First-principles data

We ran r2SCAN on PtSr2Te (space group No. 225) and found that its atomic volume is 29 A^3/atom.
When calcium metasilicate-walstromite is calculated with HSE06, the calculated energy gap is 6.6 eV.
We ran r2SCAN on Co4Ti3Mg (space group No. 166) and found that its density is 6.34 g/cc, its formation energy ΔE_cp relative to the most competing phases is 9 meV atom⁻¹, its cohesive energy of the solid is 4.63 eV/atom and its total density of states (TDOS) at E_F is 0.33 per eV per atom.
When Ba3Sn2O7 (space group I4/mmm) is calculated with HSE06, the minimum direct CB1–CB2 splitting near the CBM (HSE06, up to 5 eV) is 1.83 eV.
We ran r2SCAN on IrDyGe (space group No. 62) (remark: 4f moments left out) and found that its magnetic moment per atom is 0.0 Bohr magnetons per atom.
When the (31-1) surface of Zr2ZnGa3 (space group Cm) is calculated with r2SCAN (remark: on the Ga side of (31−1), N next to Zr, H to Ga and Zr), the energy barrier for NH3 dissociation from the molecularly adsorbed state (r²SCAN) is 1.05 eV, the r2SCAN energy of NH3 fragments coadsorbed on neighboring sites is -1.51 eV and the energy of the NH3 dissociation transition state with the r2SCAN functional is -0.156 eV.
We ran BEEF-vdW, on RPBE's structures on the (130) surface of Zr4AlN2 (space group Cmcm) and found that its ΔE_CO* (BEEF-vdW) is -2.43 eV.
When a (100) slab of ErNaCl4 (space group No. 13) is calculated with r2SCAN, the surface formation energy is 0.2 J m-2.
When a (0001) slab of Al15Mg2Ba2 (space group No. 166) is calculated with r2SCAN+rVV10, the surface formation energy is 0.9 J m-2.
We ran G0W0@r2SCAN on lithium metagermanate (Li2GeO3) (space group No. 36) and found that its calculated minimum direct gap minus fundamental gap from G0W0, excluding exciton binding is 0.03 eV.
When CdMg2TeSe2 (space group No. 186) is calculated with HSE06, the calculated energy gap is 1.9 eV.
We ran r2SCAN on interstitial H in PtSi64 (space group R-3m) (remark: may include the filling of a band) and found that its binding energy for single-H insertion is -0.80 eV.
We ran the study of a defect (r2SCAN+rVV10, against HSE06's band edges) on a Cr atom occupying a Sb lattice site (CrSb) in ordered Sb2Se1.5S1.5 (space group No. 26) and found that its defect formation energy (DFE) with E_F at the center of the band gap, under defect-favoring growth conditions is 1.13 eV.
When the (001) surface of Ti2GaGe3 (space group Amm2) is calculated with r2SCAN, the r2SCAN-calculated energy of nondissociative adsorption of N2 is -0.45 eV.
We ran HSE06 on SnMg2GeN4 (space group No. 31) and found that its calculated lowest direct bandgap is 2.77 eV and its calculated band-gap energy (incl. SOC) is 2.77 eV.
We ran r2SCAN on a (11-1) slab of Al2Ag2Se3S (space group No. 5) and found that its surface formation energy is 0.5 J m-2.
When a (001) slab of PtAgPS2 (space group No. 36) is calculated with r2SCAN (remark: may be polar), the surface formation energy is 0.8 J m-2.
When a (001) slab of V3Pb2O9 (space group No. 9) is calculated with r2SCAN+U, the surface formation energy is 0.6 J m-2.
When a (110) slab of Ga2Cu3Sr (space group No. 63) is calculated with BEEF-vdW, on RPBE's structures (remark: relaxed again to a volume 8% larger than its try's), the ΔE_OH* (BEEF-vdW) is -1.34 eV, the BEEF-vdW chlorine adsorption energy E_ads is -2.33 eV and the BEEF-vdW adsorption energy of Cl relative to that of OH is -0.99 eV.
We ran HSE06 on Y2CaTe4 (space group No. 10) and found that its calculated lowest direct bandgap is 1.28 eV, its calculated band-gap energy (incl. SOC) is 0.97 eV, its density is 4.97 g/cc and its formation energy ΔE_cp relative to the most competing phases is 10 meV atom⁻¹.
When CaCu3V4O12 (space group Im-3) is calculated with r2SCAN, the maximum atomic magnetic moment μ_max is 0.68 Bohr magnetons, the μ_0M_s is 0.06 T and the abs((N_↑ − N_↓)/(N_↑ + N_↓)) at E_F is 100 %.
We ran r2SCAN on CuSi31B16P16 (space group No. 5) and found that its formation energy is -0.2 eV/atom.
We ran HSE06 on Cu24SbP7Se16S16 (space group Cm) (carriers: electrons) and found that its smallest same-k energy difference, up to 5 eV, between the lowest conduction band and the next near the conduction band minimum in HSE06 without spin-orbit interaction is 0.32 eV.
We ran r2SCAN+rVV10 on ZrPdF6 (space group No. 148) and found that its density is 4.54 g/cc, its formation energy ΔE_cp relative to the most competing phases is 63 meV atom⁻¹ and its cohesive energy of the solid is 5.00 eV/atom.
When Zn4Se3S (space group I-42m) is calculated with r2SCAN, the formation energy is -0.9 eV/atom.
When a (112) slab of ZrScSb (space group No. 139) is calculated with r2SCAN, the WF is 3.7 eV.
We ran r2SCAN on Ba3Ru2O9 (space group R-3m) and found that its maximum atomic magnetic moment μ_max is 0.88 Bohr magnetons, its μ_0M_s is 0.00 T and its abs((N_↑ − N_↓)/(N_↑ + N_↓)) at E_F is 0.00 %.
When the (100) surface of Ni19Ge12 (space group C2) (no spin) is calculated with r2SCAN, the WF is 4.9 eV.
When Ti2MgCaO6 (space group No. 146) is calculated with HSE06, the calculated lowest direct bandgap is 5.28 eV.
When MoUO5 (space group No. 54) is calculated with r2SCAN+U, the shear modulus of elasticity is 69 GPa and the E-modulus is 182 GPa.
We ran r2SCAN+rVV10 on a (131) slab of Zr4GeC2 (space group No. 63) and found that its surface formation energy is 2.2 J m-2.
We ran RPBE on a (110) slab of Ir3Ba2O9 (space group No. 197) and found that its RPBE adsorption energy of H is -0.89 eV, its DFT-RPBE CH3 adsorption energy is 0.44 eV and its RPBE adsorption energy difference ΔE_H − ΔE_CH3 is -1.33 eV.